Simulation summary

* HfF4 in amorphous form, reaction HfBr2* + 2 F* → Hf vacancy + HfF2Br2(g) at a top Hf atom (originally bonded to 6 F), A = 1.39 nm² per surface cell: r2SCAN+rVV10 (remark: not checked against measurements; one site of one small amorphous model) energy change on desorption of the etch product 2.92 eV
* clean monoclinic HfO2(-111) surface, reaction Hf(OiPr)4* + 4 H* (on O) → Hf vacancy holding 4 H + Hf(OiPr)4(g) at a top Hf atom (originally bonded to 6 O), A = 1.31 nm² per surface cell: ωB97M-V//r2SCAN+rVV10 (remark: not checked against measurements; crowded by its periodic images; the last uptake includes an O atom's return to its site) energy change on desorption of the etch product 4.88 eV
* clean α-Al2O3(0001), reaction Al(acac)3* + 3 H* (on O) → Al vacancy holding 3 H + Al(acac)3(g) at a top Al atom (originally bonded to 3 O), A = 1.37 nm² per surface cell: RPBE//r2SCAN+rVV10 (remark: not checked against measurements; a state may be metastable; crowded by its periodic images) energy change on desorption of the etch product 0.74 eV
* AlF3 in amorphous form, reaction Al(CH3)2* + F* → Al vacancy + AlF(CH3)2(g) at a top Al atom (originally bonded to 5 F), A = 1.39 nm² per surface cell: RPBE//r2SCAN+rVV10 (remark: not checked against measurements; a state may be metastable; one site of one small amorphous model) energy change on desorption of the etch product 1.03 eV
* fluorinated β-Ga2O3(010) with 11.6 F/nm², reaction Ga(OCH3)2* + F* → Ga vacancy + GaF(OCH3)2(g) at a top Ga atom (originally bonded to 3 F and 2 O), A = 1.37 nm² per surface cell: ωB97M-V//r2SCAN+rVV10 (remark: not checked against measurements; the surface is metastable, as it has a lower form) energy change on desorption of the etch product 5.70 eV
* surface-fluorinated monoclinic ZrO2(-111) (F coverage: 18.0 atoms/nm²), reaction ZrCl4* → Zr vacancy + ZrCl4(g) at a top Zr atom (originally bonded to already come out onto the surface, 6.4 Å from its site, and has 6 F), rebuilt surface, 1.33 nm² simulation cell: HSE06-D3(BJ)//r2SCAN+rVV10 (remark: not checked against measurements; a state may be metastable; the surface has many rebuilt forms, and lower ones may exist; the surface is metastable, as it has a lower form) energy change on desorption of the etch product 2.19 eV
* PbF2(111) in the β phase, reaction Pb(hfac)* + F* → Pb vacancy + PbF(hfac)(g) at a top Pb atom (originally bonded to 7 F), A = 1.35 nm² per surface cell: HSE06-D3(BJ)//r2SCAN+rVV10 (remark: not checked against measurements; the vacancy's form may be peculiar to r2SCAN+rVV10) energy change on desorption of the etch product 3.02 eV
* SnF4(001) surface, reaction Sn(CH3)2* + 2 F* → Sn vacancy + SnF2(CH3)2(g) at a top Sn atom (originally bonded to 6 F), A = 1.65 nm² per surface cell: ωB97M-V//r2SCAN+rVV10 (remark: not checked against measurements; a state may be metastable) energy change on desorption of the etch product 3.22 eV
* fluorinated bixbyite In2O3(111) with 3.4 F/nm², reaction In(Me2amd)2* + F* → In vacancy + InF(Me2amd)2(g) (Me2amd = N,N'-dimethylacetamidinate) at a top In atom (originally bonded to 3 O and 3 F), A = 1.78 nm² per surface cell: RPBE//r2SCAN+rVV10 (remark: not checked against measurements; a state may be metastable) energy change on desorption of the etch product 0.31 eV
* ZrF4(100) in the β phase, reaction Zr(NH3)2* + 4 F* → Zr vacancy + ZrF4(NH3)2(g) at a top Zr atom (originally bonded to 6 F), A = 1.54 nm² per surface cell: ωB97M-V//r2SCAN+rVV10 (remark: not checked against measurements) energy change on desorption of the etch product 4.31 eV
* LaF3(0001), reaction La(CH3COO)2* + F* → La vacancy + LaF(CH3COO)2(g) at a top La atom (originally bonded to 9 F), 1.33 nm² cell: r2SCAN+rVV10 (remark: not checked against measurements) energy change on desorption of the etch product 6.25 eV
* NiCl2(10-14) surface, reaction Ni(NMe2)* + Cl* → Ni vacancy + NiCl(NMe2)(g) at a top Ni atom (originally bonded to 5 Cl), A = 1.44 nm² per surface cell: rev-vdW-DF2//r2SCAN+rVV10 (remark: not checked against measurements; its electronic state is in doubt) energy change on desorption of the etch product 2.77 eV
* clean wurtzite ZnO(10-10) surface, reaction ZnCl2(TMEDA)* + 2 H* (on O) → Zn vacancy holding 2 H + ZnCl2(TMEDA)(g) (TMEDA = tetramethylethylenediamine) at a top Zn atom (originally bonded to 3 O), A = 1.34 nm² per surface cell: RPBE//r2SCAN+rVV10 (remark: not checked against measurements; a state may be metastable) energy change on desorption of the etch product 0.56 eV
* InF3(01-12) surface, reaction In(py)2* + 3 F* → In vacancy + InF3(py)2(g) (py = pyridine) at a top In atom (originally bonded to 6 F), A = 1.17 nm² per surface cell: RPBE//r2SCAN+rVV10 (remark: not checked against measurements; a state may be metastable; crowded by its periodic images) energy change on desorption of the etch product 1.90 eV
* Cu(111) with an adatom, reaction Cu(CH3COO)* → Cu(CH3COO)(g) at the added Cu atom (originally bonded to 3 Cu), 1.37 nm² cell: rev-vdW-DF2//r2SCAN+rVV10 (remark: not checked against measurements) energy change on desorption of the etch product 2.87 eV
* adatom-bearing Co(0001), reaction CoCl2(NH3)2* → CoCl2(NH3)2(g) at the added Co atom (originally bonded to 3 Co), A = 1.31 nm² per surface cell: rev-vdW-DF2//r2SCAN+rVV10 (remark: not checked against measurements; a state may be metastable; another spin state is close in energy) energy change on desorption of the etch product 3.03 eV
* ZrF4(-111) in the β phase, reaction Zr(CH3)4* → Zr vacancy + Zr(CH3)4(g) at a top Zr atom (originally bonded to 6 F), A = 1.80 nm² per surface cell: r2SCAN+rVV10 (remark: not checked against measurements) energy change on desorption of the etch product 0.70 eV
* amorphous AlOF, reaction Al(Me2amd)* + 2 F* → Al vacancy + AlF2(Me2amd)(g) (Me2amd = N,N'-dimethylacetamidinate) at a top Al atom (originally bonded to 4 F and 2 O), in a rebuilt form of the surface, 1.39 nm² cell: RPBE//r2SCAN+rVV10 (remark: not checked against measurements; one site of one small amorphous model) energy change on desorption of the etch product 2.10 eV
* ScF3(100) surface at its five-coordinated site, reaction Sc(acac)2* + F* → Sc vacancy + ScF(acac)2(g) at a top Sc atom (originally bonded to 5 F), A = 1.62 nm² per surface cell: r2SCAN+rVV10 (remark: not checked against measurements; a state may be metastable; crowded by its periodic images; the vacancy's form may be peculiar to r2SCAN+rVV10) energy change on desorption of the etch product 4.69 eV
* δ-ZnCl2(100), reaction Zn(OCH3)2* → Zn vacancy + Zn(OCH3)2(g) at a top Zn atom (originally bonded to 4 Cl), 1.82 nm² cell: ωB97M-V//r2SCAN+rVV10 (remark: not checked against measurements) energy change on desorption of the etch product 3.56 eV
* YF3(010) surface, reaction Y(TMEDA)* + 3 F* → Y vacancy + YF3(TMEDA)(g) (TMEDA = tetramethylethylenediamine) at a top Y atom (originally bonded to 8 F), A = 1.66 nm² per surface cell: ωB97M-V//r2SCAN+rVV10 (remark: not checked against measurements) energy change on desorption of the etch product 5.76 eV
* MgF2(110) surface, reaction Mg(NMe2)* + F* → Mg vacancy + MgF(NMe2)(g) at a top Mg atom (originally bonded to 5 F), A = 1.58 nm² per surface cell: ωB97M-V//r2SCAN+rVV10 (remark: not checked against measurements) energy change on desorption of the etch product 4.96 eV
* (110) ZnF2 with one additional ZnF2 unit, reaction Zn(CH3)2* → Zn(CH3)2(g) at the added Zn atom (originally bonded to 5 F), A = 1.65 nm² per surface cell: r2SCAN+rVV10 (remark: not checked against measurements; a state may be metastable) energy change on desorption of the etch product 1.07 eV
* GaF3(01-12) (6-fold coordinated site), reaction Ga* + 3 F* → Ga vacancy + GaF3(g) at a top Ga atom (originally bonded to 6 F), A = 2.01 nm² per surface cell: r2SCAN+rVV10 (remark: not checked against measurements) energy change on desorption of the etch product 4.67 eV
* CuCl2(001), reaction Cu(HCOO)* + Cl* → Cu vacancy + CuCl(HCOO)(g) at a top Cu atom (originally bonded to 4 Cl), 1.67 nm² cell: rev-vdW-DF2//r2SCAN+rVV10 (remark: not checked against measurements; a lower magnetic state may exist; its electronic state is in doubt) energy change on desorption of the etch product 2.38 eV
* CuI(110), reaction Cu(NMe2)* → Cu vacancy + Cu(NMe2)(g) at a top Cu atom (originally bonded to 3 I), 1.52 nm² cell: HSE06-D3(BJ)//r2SCAN+rVV10 (remark: not checked against measurements; includes a rearrangement of the surface; the vacancy's form may be peculiar to r2SCAN+rVV10) energy change on desorption of the etch product 4.30 eV
* MgCl2(10-14) surface, reaction Mg(OH)* + Cl* → Mg vacancy + MgCl(OH)(g) at a top Mg atom (originally bonded to 5 Cl), A = 1.56 nm² per surface cell: RPBE//r2SCAN+rVV10 (remark: not checked against measurements) energy change on desorption of the etch product 2.85 eV